orthorhombic MnFe4PdPt2 (Pmmm) by MACE-MPA-0 (machine-learned potential) -> Voigt–Reuss–Hill shear modulus 73.48 GPa, modulus of elasticity (Hill average) 191.2 GPa, ν (Hill average) 0.301, polycrystalline longitudinal elastic wave velocity v_l 4.690 km/s, v_t (polycrystal) 2.501 km/s, elastic Debye temperature θ_D 347.7 K
trigonal ordered LiNbSe1.5S0.5 (P3m1) by PET-OMAD-S (machine-learned potential) -> Voigt–Reuss–Hill shear modulus 44.37 GPa, modulus of elasticity (Hill average) 110.0 GPa, c11 151.3 GPa, c12 51.90 GPa, c13 35.45 GPa, c33 101.8 GPa
Zr3TaC4 (Pm-3m) by PET-MAD-S 1.6 (machine-learned potential) -> Voigt–Reuss–Hill shear modulus 157.1 GPa, modulus of elasticity (Hill average) 380.1 GPa, c11 495.7 GPa, c12 79.64 GPa, c44 130.0 GPa, ν (Hill average) 0.210
orthorhombic EuCa2Sn4 (Immm) by MACE-MPA-0 (machine-learned potential) -> Voigt–Reuss–Hill shear modulus 14.68 GPa, modulus of elasticity (Hill average) 38.72 GPa, ν (Hill average) 0.319, polycrystalline longitudinal elastic wave velocity v_l 3.185 km/s, v_t (polycrystal) 1.643 km/s, elastic Debye temperature θ_D 174.7 K
tetragonal ordered MgS0.5Se0.5 (I-42d) by GGA-PBEsol -> Voigt–Reuss–Hill shear modulus 16.55 GPa, modulus of elasticity (Hill average) 44.97 GPa, c11 65.05 GPa, c12 47.03 GPa, c13 47.10 GPa
tetragonal TaCu2Al (P4/mmm) by PET-OMat-S (machine-learned potential) -> Voigt–Reuss–Hill shear modulus 64.43 GPa, modulus of elasticity (Hill average) 169.3 GPa, c11 204.1 GPa, c12 121.7 GPa, c13 133.9 GPa, c33 175.8 GPa
orthorhombic IrCu5 (Cmmm) by SevenNet-0 (machine-learned potential) -> Voigt–Reuss–Hill shear modulus 44.64 GPa, modulus of elasticity (Hill average) 122.4 GPa, ν (Hill average) 0.371, polycrystalline longitudinal elastic wave velocity v_l 4.353 km/s, v_t (polycrystal) 1.971 km/s, elastic Debye temperature θ_D 286.8 K
tetragonal BeAg2VSe4 (I-4) by MACE-MPA-0 (machine-learned potential) -> Voigt–Reuss–Hill shear modulus 15.24 GPa, modulus of elasticity (Hill average) 41.38 GPa, c11 66.78 GPa, c12 46.21 GPa, c13 39.93 GPa, c33 55.92 GPa
trigonal RbInBiH (P3m1) by r2SCAN+rVV10 -> Voigt–Reuss–Hill shear modulus 13.96 GPa, modulus of elasticity (Hill average) 34.62 GPa, c11 58.29 GPa, c12 18.71 GPa, c13 12.20 GPa
tetragonal FeAg9Zn2 (P4/mmm) by PET-OMat-S (machine-learned potential) -> Voigt–Reuss–Hill shear modulus 22.22 GPa, modulus of elasticity (Hill average) 61.63 GPa, c11 105.1 GPa, c12 81.81 GPa, c13 85.01 GPa, c33 103.9 GPa
tetragonal Ti2FeIr2CuGa2 (P-4m2) by MACE-MPA-0 (machine-learned potential) -> Voigt–Reuss–Hill shear modulus 54.06 GPa, modulus of elasticity (Hill average) 149.0 GPa, c11 322.5 GPa, c12 102.6 GPa, c13 178.8 GPa, c33 265.1 GPa
Sr2OPo (P4/nmm) by PET-MAD-S 1.6 (machine-learned potential) -> Voigt–Reuss–Hill shear modulus 21.49 GPa, modulus of elasticity (Hill average) 56.01 GPa, c11 80.47 GPa, c12 57.46 GPa, c13 18.09 GPa, c33 83.97 GPa
hexagonal RbKNaSb (P-6m2) by PET-MAD-S 1.6+D3(BJ) (machine-learned potential) -> Voigt–Reuss–Hill shear modulus 9.79 GPa, modulus of elasticity (Hill average) 23.85 GPa, energy difference ΔE with respect to the P-3m1 phase 5.04 meV/atom, ν (Hill average) 0.218, polycrystalline longitudinal elastic wave velocity v_l 3.063 km/s, v_t (polycrystal) 1.838 km/s
triclinic C6H8Tl2O4 (P-1) by rVV10 -> Voigt–Reuss–Hill shear modulus 7.22 GPa, modulus of elasticity (Hill average) 19.96 GPa, ν (Hill average) 0.382
tetragonal ZrRh6Ga (P4/mmm) by PET-OMat-S (machine-learned potential) -> Voigt–Reuss–Hill shear modulus 80.37 GPa, modulus of elasticity (Hill average) 212.8 GPa, c11 329.7 GPa, c12 99.74 GPa, c13 173.2 GPa, c33 259.1 GPa
cubic BeCd3S4 (P-43m) by PET-MAD-S 1.6 (machine-learned potential) -> Voigt–Reuss–Hill shear modulus 24.72 GPa, modulus of elasticity (Hill average) 66.25 GPa, c11 89.78 GPa, c12 58.52 GPa, c44 33.61 GPa, ν (Hill average) 0.340
Ag7In (Pmmm) by PET-OMAD-S (machine-learned potential) -> Voigt–Reuss–Hill shear modulus 34.24 GPa, modulus of elasticity (Hill average) 92.65 GPa, ν (Hill average) 0.353, polycrystalline longitudinal elastic wave velocity v_l 3.792 km/s, v_t (polycrystal) 1.808 km/s, elastic Debye temperature θ_D 234.3 K
orthorhombic CuGaSiSe4 (Ama2) by PET-OMat-S (machine-learned potential) -> Voigt–Reuss–Hill shear modulus 20.50 GPa, modulus of elasticity (Hill average) 51.48 GPa, largest normal-mode wavenumber at the simulation cell's Brillouin-zone center 443.6 cm-1, ΔE relative to the I-4 configuration 44.10 meV/atom, ν (Hill average) 0.255, polycrystalline longitudinal elastic wave velocity v_l 3.648 km/s
triclinic Au2CuAlTe4 (P1) by PET-OMat-S (machine-learned potential) -> Voigt–Reuss–Hill shear modulus 11.24 GPa, modulus of elasticity (Hill average) 31.47 GPa, largest normal-mode wavenumber at the simulation cell's Brillouin-zone center 285.8 cm-1, ΔE relative to the I-42m configuration 4.012 meV/atom, ν (Hill average) 0.400, polycrystalline longitudinal elastic wave velocity v_l 3.092 km/s
cubic CaNiO3 (Pm-3m) by MACE-MPA-0 (machine-learned potential) -> Voigt–Reuss–Hill shear modulus 40.90 GPa, modulus of elasticity (Hill average) 107.9 GPa, c11 165.1 GPa, c12 66.17 GPa, c44 36.01 GPa, ν (Hill average) 0.319
V2MoTiN4 (P-6m2), on the lattice of V2MoCrN4 by MACE-MPA-0 (machine-learned potential) -> Voigt–Reuss–Hill shear modulus 182.4 GPa, modulus of elasticity (Hill average) 478.8 GPa, c11 632.7 GPa, c12 277.3 GPa, c13 310.6 GPa, c33 794.3 GPa
CoLi7 (Fm-3m) by r²SCAN (remark: not the ground state; doubtful) -> Voigt–Reuss–Hill shear modulus 10.47 GPa, modulus of elasticity (Hill average) 26.32 GPa, c11 24.25 GPa, c12 14.96 GPa, c44 17.88 GPa, ν (Hill average) 0.257
monoclinic Mn7Al2O6 (C2/m) by PET-OMat-S (machine-learned potential) -> Voigt–Reuss–Hill shear modulus 25.01 GPa, modulus of elasticity (Hill average) 65.36 GPa, ν (Hill average) 0.307, polycrystalline longitudinal elastic wave velocity v_l 4.713 km/s, v_t (polycrystal) 2.488 km/s, elastic Debye temperature θ_D 338.5 K
tetragonal Ru4IrNiAl6 (P4mm) by SevenNet-l3i5 (machine-learned potential) -> Voigt–Reuss–Hill shear modulus 58.53 GPa, modulus of elasticity (Hill average) 159.9 GPa, c11 312.9 GPa, c12 149.3 GPa, c13 146.6 GPa, c33 286.0 GPa